- a C dangling bond (backed by three Si) with added SH near the interface of SiO2 on the polar faces of 4H-SiC, 1.0 Å into the 4H-SiC from interface 2, the C face, (000-1), of 4H-SiC against SiO2: TASK (remark: one site in one model; shallow levels aren't counted; a lower structure may be missing; its depth differs with its charge) stable charge across the gap of 4H-SiC 0.00 e